Simulation summary

[DFT-PBE] PdNi (R-3m), -0.5% uniaxial strain along [11-20]: net spin moment = 0.50 Bohr magnetons per atom
[DFT-PBEsol] tetragonal TiReFeCo (P4mm): net spin moment = 0.60 Bohr magnetons per atom
[DFT-PBEsol] orthorhombic CoCu (Pmm2): net spin moment = 0.78 Bohr magnetons per atom
[DFT-r2SCAN] hexagonal FeZnO₂ (P-6m2), cell parameters taken from MnZnO₂: net spin moment = 1.02 Bohr magnetons per atom
[r2SCAN+rVV10] cubic Ba₂FeWO₆ (Fm-3m): net spin moment = 0.40 Bohr magnetons per atom
[DFT-r2SCAN] rhombohedral chromium(III) selenide, biaxial ε_∥ = +1.2%, (0001) plane: net spin moment = 1.20 Bohr magnetons per atom
[DFT-PBE] cubic La₂MnTiS₆ (Fm-3m): net spin moment = 0.33 Bohr magnetons per atom
[DFT (LDA)] MoVS4 (P-6m2): net spin moment = 0.00 Bohr magnetons per atom